Calculated properties

| compound | space group | system | functional | remark | result |
|---|---|---|---|---|---|
| AlPt<sub>12</sub>Fe<sub>3</sub> | P4/mmm, no. 123 | - | PBEsol | - | density of states within about 0.4 eV of the Fermi energy 0.853 states/eV per atom; near-E<sub>F</sub> spin polarization -4.53 %; maximum local spin moment 3.321 μ_B |
| Zn<sub>4</sub>CdMgSe<sub>6</sub> | Cm, no. 8 | - | MACE-MPA-0 (machine-learned potential) | - | G<sub>Hill</sub> 20.86 GPa; E<sub>VRH</sub> 55.04 GPa; Poisson's ratio (Voigt–Reuss–Hill average) 0.319; longitudinal wave velocity of the polycrystalline aggregate 4.060 km s⁻¹; v<sub>t</sub> (polycrystal) 2.092 km s⁻¹; elastic-constant Debye temperature T<sub>D</sub> 237.5 K |
| Zn<sub>3</sub>STe<sub>2</sub> | C222, no. 21 | - | PBEsol | - | v<sub>t</sub> (polycrystal) 2.292 km s⁻¹; elastic-constant Debye temperature T<sub>D</sub> 269.8 K |
| NiFeRh<sub>4</sub>Zr<sub>2</sub> | Cmmm, no. 65 | - | MACE-MPA-0 (machine-learned potential) | - | incompressibility 186 GPa |
| Ag2ZnBr2I2 | P1 | - | PBEsol | - | softest optical mode frequency at q = 0 (negative if unstable) 28.39 1/cm; mean high-frequency relative permittivity 4.700; orientationally averaged refractive index in the long-wavelength limit 2.168 |
| Ni<sub>3</sub>Pd<sub>2</sub>PtCo<sub>4</sub> | P4mm, no. 99 | - | MACE-MPA-0 (machine-learned potential) | - | elastic tensor component C<sub>44</sub> 116.2 GPa; Poisson's ratio (Voigt–Reuss–Hill average) 0.311; longitudinal wave velocity of the polycrystalline aggregate 5.380 km s⁻¹; v<sub>t</sub> (polycrystal) 2.814 km s⁻¹; elastic-constant Debye temperature T<sub>D</sub> 403.8 K |
| SnVF5 | Immm | spins alternating (110) planes | r2SCAN | doubtful: the cells may be in different spin or electronic states, so their differences needn't come from the stated change | energy relative to the solution obtained from ferromagnetic initial spins -43.08 meV per V atom |
| VPd6In | P4/mmm | at 5 GPa | rVV10 | - | density of states within about 0.2 eV of the Fermi energy 0.581 states/eV per atom; near-E<sub>F</sub> spin polarization 43.74 %; maximum local spin moment 0.555 μ_B |
| PtCo<sub>3</sub>Fe | P2<sub>1</sub>/m, no. 11 | (001) in-plane biaxial strain of -0.75% | PBEsol | - | longest Co–neighbour distance in the first coordination sphere 2.733 Å; perpendicular strain ε<sub>⊥</sub> along the (001) normal 0.786 % |
| TlLi<sub>2</sub>AsS<sub>4</sub> | I-42m, no. 121 | (100) in-plane biaxial strain of +1% | HSE06 | - | average volume per atom 23.0 Å3/atom |
| In3GaAsSb3 | R3m | - | PET-OMat-S (machine-learned potential) | - | E<sub>f</sub> -0.13 eV/atom |
| Cd<sub>2</sub>Ba<sub>2</sub>Sb<sub>2</sub>O | I4/mmm, no. 139 | - | revTPSS | doubtful: it includes the strain energy of another functional's geometry | E<sub>f</sub> -0.98 eV/atom |